DFT results

When a C atom (in C3H7O; bonded to 3 H and C; one of 2 alike) of reacted iPrOH (split into C3H7O (on Zn) and H (on O)) on hydroxylated wurtzite ZnO(0001), with 5.6 bridging OH per nm² (coverage 0.92 per nm²) is calculated with r²SCAN ΔSCF on r²SCAN+rVV10 geometries (remark: the slab has an unscreened polarization field; the slab's own field lowers the top's lines by roughly 0.2 eV against the substrate's; other products may be lower), the EB(C 1s) (adsorbate-free surface E_vac = 0, calibrated to one experimental line) is 288.17 eV. When a C atom (bonded to 3 H and N; one of 2 alike) of intact adsorbed HNMe2 on amorphous SiO₂ with 4.1 F atoms/nm² (0.69 nm⁻² coverage) is calculated with r²SCAN ΔSCF on r²SCAN+rVV10 geometries (remark: its lab check passed, but had no case like this; one small patch, and a learned potential made the glass; the surface is metastable, as it has a lower form), the EB(C 1s) (adsorbate-free surface E_vac = 0, calibrated to one experimental line) is 292.33 eV.